Compound & Space group & Case & Theory & Remark & Result \\
\hline
Fe$_7$Co$_3$PdNi$_3$ intermetallic & P4mm & - & DFT (PBEsol) & without LO-TO splitting & highest phonon wavenumber at q = 0 (without LO–TO splitting) 287 cm^-1 \\
Zn$_2$PN$_3$ & Cmce & - & DFT-LDA & - & calculated minimum direct band gap 1.415 eV \\
Co2Pd3Pt3 & Fmmm & - & PBEsol+DMFT & not the ground state & calculated energy gap 0.00 eV \\
Cd$_3$Mg$_2$Se$_3$Te$_2$ & R3m & - & r2SCAN meta-GGA & - & average volume per atom 30.4 Å³ per atom \\
Sc2RePt3Si4 & P-4m2 & - & DFT (PBEsol) & - & calculated energy gap 0.00 eV \\
WPt$_2$Co intermetallic & Cmcm & at 4 gigapascals & DFT (PBEsol) & - & average volume per atom 13.7 Å³ per atom \\
MgPd5AlGa & I4mm & - & HSE06 hybrid DFT & doubtful: it includes the strain energy of another functional's geometry & ΔE$_f$ -0.88 eV per atom \\
Ba4Co4SiGe3 & I4mm & -1% biaxial strain in the (001) plane & DFT (PBEsol) & - & average DOS within approximately ±0.4 eV of the Fermi level 0.763 states/eV per atom; elastic strain energy 1.340 meV/atom; half-trace of the in-plane stress tensor (compression negative) -0.803 GPa \\
LaRuGa$_3$ intermetallic & I4mm & - & r2SCAN meta-GGA & - & ρ$_{calc}$ 7.557 g/cc; average distance from each atom to its closest neighbor 2.623 Å; lattice parameter a 4.281 Å; c-axis length 10.77 Å; mean bond length between the Ru site and its 5 nearest neighbours 2.494 Å \\
calcium magnesium germanide (Ca$_3$Mg$_2$Ge$_4$) & C2/m & - & r2SCAN meta-GGA & - & ρ$_{calc}$ 3.642 g/cc; average distance from each atom to its closest neighbor 2.785 Å; lattice parameter a 11.82 Å; b-axis lattice constant 4.288 Å; c-axis length 8.643 Å; conventional-cell β 107.0 deg \\
Y2Sc3GaN6 & Pm & - & HSE06 hybrid DFT & - & ΔE$_f$ -1.62 eV per atom \\
strontium calcium gold fluoride (SrCaAu$_2$F$_8$) & I422 & - & DFT (PBEsol) & - & average volume per atom 15.0 Å³ per atom \\
iron antimonide (Fe$_2$Sb$_3$) & R$\bar{3}$c & - & rVV10 & doubtful & average volume per atom 20.2 Å³ per atom \\
MnP-type VS & - & (010) plane strained biaxially by -2.4% & r2SCAN meta-GGA & - & average DOS within approximately ±0.2 eV of the Fermi level 0.847 states/eV per atom; half-trace of the in-plane stress tensor (compression negative) -7.775 GPa \\
HfZrIn$_6$ intermetallic & P4/nmm & - & PET-MAD-S 1.6 (machine-learned potential) & - & average volume per atom 22.1 Å³ per atom \\
CdK$_2$SiTe$_4$ & I$\bar{4}$2m & - & PET-MAD-S 1.6 (machine-learned potential) & - & lowest ω$_{opt}$(Γ) (< 0 if imaginary) 44.66 cm^-1 \\
cesium scandium bromide (Cs$_2$ScBr$_5$) & P4/mmm & - & DFT (PBEsol) & - & calculated minimum direct band gap 2.768 eV \\
Sc2Se & P63mc & - & SevenNet-l3i5 (machine-learned potential) & - & ΔE$_f$ -0.99 eV per atom \\
hafnium tantalum nickel silicide (Hf$_2$TaNiSi$_4$) & Pmm2 & - & PBEsol+DMFT & - & highest long-lived on-site d-electron moment in the paramagnetic (PM) phase 0.033 Bohr magnetons; instantaneous d-shell moment (maximum over sites) 0.965 Bohr magnetons; quasiparticle mass enhancement 1.017 \\
MnFe6Ni & Pmm2 & - & PET-OMat-S (machine-learned potential) & - & bulk elastic modulus 128 GPa \\
barium aluminum hafnium oxide (BaAl$_2$HfO$_6$) & I$\bar{4}$2m & - & MACE-MPA-0 (machine-learned potential) & - & average volume per atom 11.1 Å³ per atom \\
Sr3VN3 & Cmcm & - & N12 & doubtful & harmonic average of the effective mass of holes over crystal directions 1.925 m0 \\
yttrium palladium oxide (Y$_2$Pd$_2$O$_5$) & P4$_2$/m & fixed Y$_2$Co$_2$O$_5$ cell & DFT (PBEsol) & - & average distance from each atom to its closest neighbor 2.034 Å; mean bond length between the Pd site and its 4 nearest neighbours 1.971 Å \\
Mg4HgPbSe4Te2 & Cm & +3% biaxial strain in the (010) plane & CHGNet 0.3.0 (machine-learned potential) & - & elastic strain energy 3.319 meV/atom; half-trace of the in-plane stress tensor (compression negative) 0.643 GPa \\